First-principles data

An O–Zr defect pair (Oᵢ–Zr_Si) in α-quartz SiO₂ (P3₂21) (net spin moment: 0 μB for charge 0, 1 μB for charge -1) was studied in HSE06 + one-dimensional multiphonon theory (remark: a lower electronic state was found; from an extrapolated curve; such values missed their lab check badly, and real capture can be far faster), where its σn (direct multiphonon, 300 K, q = 0) equals 2.5e-16 cm², its σn (direct multiphonon, 150 K, q = 0) equals 2.8e-16 cm², its σn (direct multiphonon, 450 K, q = 0) equals 2.3e-16 cm², its electron capture coefficient Cn at 300 K by direct multiphonon capture, initial charge state 0 equals 4.1e-09 cm³/s and its activation energy of the electron capture cross-section near 300 K, charge state 0 equals 0.00 eV.
Within r2SCAN ΔSCF on r2SCAN+rVV10 geometries, a surface Co atom (bonded to 7 Si, and to Al of the adsorbate; 0.5 Å below the adsorbate-free surface's top heavy atom) beside reacted AlMeCl2 (split into AlCl2 (on Co) and CH3 (on Si)) on Si-terminated bare CoSi₂(111) surface (outermost trilayer Si-Co-Si) (adsorbate coverage of 0.91 per nm²) (remark: its lab check passed, but had no case like this; its calibration, in a metal, may not carry over; other products may be lower) is found to have a Co 2p3/2 binding energy (referenced to the Fermi level, calibrated to one measured line) of 778.49 eV.
Within r2SCAN, one impact of a neutral 25 eV Ar atom on Si(110), with one H on each top Si atom (incident along the normal, on a line that passes 1.30 Å from H 1.2 Å above the top and 1.31 Å from Si at the top, slab at 0 K, at the moment of the greatest force on the projectile) (remark: not checked against measurements; one trajectory, not a mean) is found to have a system potential energy measured from that of the unperturbed target and the free projectile of 15.15 eV.
The reaction F(g) → F(surface) on W(110)-(2×1)-O (0.5 ML, threefold hollow sites) after adsorption of 14.2 F atoms/nm² (A = 1.13 nm² per surface cell) was studied in r2SCAN+rVV10 (remark: this method missed its lab check; a rebuilt layer, which a real surface needn't reach), where its mean ΔE_rxn from zero up to this coverage equals -4.49 eV.
Within HSE06-D3(BJ)//r2SCAN+rVV10 with a ωB97M-V cluster correction, the etch step (*N)2(*NH)GeF + HF(g) + H2O(g) → (*N)2GeF2···*NH2 + H2O(g) (HF adding across the Ge-N back bond (to *NH), with H2O as the proton's relay; Ge in place of the reacting Si atom) on β-Si₃N₄(0001) slab capped with 6.0 NH₂/nm² and 6.0 NH/nm² (1.50 nm² slab model) (remark: not checked against measurements; a proton is already shared or passed in the adsorbed state) is found to have a co-adsorption energy of the two reactant molecules (negative if bound) of -1.14 eV.
Within r2SCAN, an In atom (bonded to 6 O; to 5 O without the defect; 3.55 Å from the defect) at an O vacancy with one H 2.8 Å away (charge -1; as H on metal; the missing O was bonded to 3 In; the metals nearest to the vacant site are In at 1.4 Å, Zn at 2.0 Å, Zn at 2.4 Å, In at 2.5 Å and Zn at 3.2 Å) in amorphous In-Zn oxide (In:Zn = 2:1) (remark: not checked against measurements; a learned potential made the glass; the structure isn't a minimum in HSE06; it may ionize in a larger cell; metals trap two of the electrons, and in HSE06 such forms are almost never as stable as charge +1; without the cell's charged background, about 0.2 eV higher per unit of positive charge; with the core hole its sign may differ) is found to have an In 1s binding energy shift without final-state effects, relative to the In average in the defect-free film of -0.03 eV and a change in the atom's initial-state In 1s binding energy on introducing the defect of -0.06 eV.
Within rev-vdW-DF2, subsurface interstitial N under the stepped Ir(211) surface (the most weakly bound atom of an adsorbed layer of 9.6 N atoms/nm² (7 per cell), with the others left on the surface, most stable site up to 2.15 Å deep) is found to have a vibrational wavenumber of N in the frozen host (lowest of its three modes) of 577 cm⁻¹, a ν_mid(N) (middle of 3 modes, fixed host) of 635 cm⁻¹ and a frozen-host frequency of the hardest of the three vibrational modes of the nitrogen atom of 727 cm⁻¹.
A Sb dopant on a N site (Sb_N) in 2H-AlN (net spin moment: 0 μB for charge 0, 1 μB for charge -1) was studied in DD-r2SCAN (remark: from an extrapolated curve; such values missed their lab check), where its structural relaxation energy of the q = -1 state from the atomic positions of the q = 0 state equals 1.26 eV and its Huang–Rhys factor for lattice relaxation after the charge-state change 0 → -1, evaluated in charge state -1 equals 25.
Within r2SCAN, Ir diffusion by exchange with a vacancy in Nb₄N₃ (I4/mmm) (substitutional on the Nb site, paired with a Nb vacancy, chemical potentials limited by the elemental phases or spontaneous vacancy formation, competing compounds neglected) (remark: this method missed its lab check; diffusion in real samples may be far faster) is found to have a diffusion activation energy at the equilibrium vacancy concentration under Nb-rich conditions of 4.72 eV and a diffusion activation energy at the equilibrium vacancy concentration under N-rich conditions of 3.09 eV.
Within DD-PBE0 on r2SCAN geometries, an Bi atom dissolved interstitially in amorphous La₂O₃ (EF = (E_VBM + E_CBM)/2) (remark: not checked against measurements; a learned potential made the glass; this method may prefer other sites) is found to have a thermodynamically stable charge state of 1 e.
A vacancy–Ge defect pair (V_La–Ge_La) in hexagonal La₂O₃ (P3̄m1) (charge -1, spin 1/2, about C1 symmetry, nucleus: Ge with 4 O at 1.76 to 1.79 Å, part of the defect, 3.37 Å from the atom with the most spin) was studied in DD-PBE0 on HSE06 geometries (remark: this charge is never the stable one), where its germanium-73 quadrupole coupling constant (QCC) equals -19.6 MHz and its integrated spin magnetization in the atom's Voronoi volume equals -0.002 electrons.
substitutional In on the Pd site in amorphous Pd₈₀Si₂₀ (site average) was studied in r2SCAN (remark: this method missed its lab check; a learned potential made the glass; some hops end in hardly any well; only 2 sites gave a value; sites were chosen for an easy hop of the host's atom), where its difference in vacancy-mediated diffusion activation energy from Pd self-diffusion, taken as barrier difference less vacancy binding energy equals -0.37 eV.
Within r2SCAN with HSE06 band edges, a Bi dopant on a B site (Bi_B) in cubic BAs (μi = μi(pure element) for every species) (remark: not converged with the cell's size; not checked against measurements) is found to have a ΔHf (EF = E_VBM + Eg/2) of 6.39 eV and a stable charge state q at midgap EF of 1 e.
Within RPBE//rev-vdW-DF2, the reaction Al(CH3CH(CH2)CH3)2* → Al(CH3CH(CH2)CH3)* + CH3CH(CH2)CH3* on Al/Cu-terminated η2-CuAl(001) (axes b < c < a) is found to have a reaction barrier measured from the adsorbed reactant of 0.18 eV.
Within r2SCAN-D4/SMD//B3LYP-D4, the acetic acid attack in water that cleaves the Si–O bond of a Si(OSiH₃)₂F-OSiH₃ cluster used to model SiO₂ (plus 3 explicit H2O, etchant conc. 1 M, proceeding associatively) (remark: this method missed its lab check) is found to have an activation free energy at 25 °C (largest rise from the reactants or any earlier minimum) of 79.0 kJ mol⁻¹ and a log10(k_Eyring/s⁻¹) per bond at 25 °C with 1 mol/L etchant of -1.0.
the gas-phase dissociative electron attachment e⁻ + Zr(NMe2)3(SMe) → Zr(NMe2)2(SMe)⁻ + NMe2 was studied in r2SCAN-D4//ωB97X-D3(BJ) (remark: not checked against measurements; a ground state's spin is unsure), where its 0 K thermochemical threshold energy equals 3.45 eV.
the reactant adduct in the vapor-phase protolysis step MoO₂(NH₂)Br + NH₃ → MoO₂(NH₂)₂ + HBr (spin-zero state) was studied in ωB97M-V//ωB97X-D3(BJ) (remark: not checked against measurements), where its enthalpy minus the summed enthalpies of the isolated reactants, all at 298 K equals -54.5 kJ mol⁻¹.
Within binary-encounter-Bethe (BEB) theory on G0W0 levels//ωB97X-D3(BJ), gaseous TaF5(SMe2) (name: (dimethyl sulfide)pentafluorotantalum) (remark: not checked against measurements) is found to have a Maxwellian electron-impact ionization rate coefficient at Te = 2 eV of 1.4e-16 m³/s, a Maxwellian electron-impact ionization rate coefficient at Te = 3 eV of 1.6e-15 m³/s, a Maxwellian electron-impact ionization rate coefficient at Te = 5 eV of 1.4e-14 m³/s and a Maxwellian electron-impact ionization rate coefficient at Te = 10 eV of 9.7e-14 m³/s.
Within LDA, wurtzite AlN with Zn on 8.33% of the cation sites and Ti on 8.33% of the cation sites ((0001) film at -2% biaxial strain, one quasi-random Al40Zn4Ti4N48 cell, uniform polarization reversal through the layered hexagonal structure) (remark: not checked against measurements) is found to have a barrier height for polarization switching of 483.5 meV per formula unit, an E_reversed − E_initial (dopants fixed in place) of 3.8 meV per formula unit and a half of the polarisation reversal 2P_s along the c-axis of 142.4 μC/cm².
B on Ga's site next to interstitial Be in wurtzite GaN (P63mc) (charge +2) was studied in r2SCAN, where its q_Bader(N) averaged over 2 atoms 1.4 Å from the defect center equals -1.95 e, its Bader partial charge q on one nitrogen atom lying 2.0 Å from the defect center equals -1.81 e, its Bader partial charge q on one nitrogen atom lying 2.2 Å from the defect center equals -1.86 e, its Bader partial charge q on one nitrogen atom lying 2.6 Å from the defect center equals -1.81 e, its q_Bader(Ga) averaged over 2 atoms 2.9 Å from the defect center equals 1.59 e and its q_Bader(Ga) averaged over 2 atoms 3.1 Å from the defect center equals 1.61 e.
An In atom (bonded to 5 O at 2.10 to 2.40 Å) in amorphous In-Ga-O with In:Ga = 1:5 (melt-quench model no. 4, without defects) was studied in LAK on r2SCAN geometries (remark: such values missed their lab check, which had only other elements; a learned potential made the glass), where its C_Q(¹¹⁵In) equals 204 MHz.
Within DD-PBE0 + transition-state theory with r2SCAN prefactors, H_i in a-In-Sn-O (In:Sn = 5:1) (N = 155 atoms, sample 6) (remark: a learned potential made the glass; the activation energy is too high, to judge by measurements on In-Ga-Zn oxides) is found to have an activation energy for defect diffusion (charge +1, 100–400 °C) of 1.19 eV and a log₁₀(D₀ / cm² s⁻¹) for charge state +1, 100–400 °C of -1.1.
Within optB88-vdW//rev-vdW-DF2, SiH₃CH₃* → SiH₂CH₃* + H* on O-precovered, Si-terminated Mo₃Si(110) (17.0 O/nm²) (lateral cell area: 1.35 nm²) (remark: the same calculation in rev-vdW-DF2 missed its lab check on clean surfaces' barriers; the layer has a lower arrangement that the search missed; the surface itself rearranges; counts from the reactant's rearranged layer; the top may be too high, as its layer is in a higher form than the reactant's; the search may have missed a lower arrangement of the layer; may include a further rebuilding of the surface; it binds differently on the clean surface) is found to have a ΔETS relative to the clean surface (gas-phase reference for both) of 1.09 eV.
Within HSE06 on r2SCAN geometries, an O atom (bonded to 3 In; 3.49 Å from the defect) at an O vacancy holding one H (charge +1; as H on metal; the missing O was bonded to 3 In and 1 Zn; nearest metals Zn at 1.8 Å, In at 2.2 Å, In at 2.3 Å, In at 2.8 Å and In at 2.9 Å) in amorphous In-Zn-O with In:Zn = 1:1 (remark: such values missed their lab check; a learned potential made the glass) is found to have a ¹⁷O quadrupolar coupling constant C_Q of 5.99 MHz.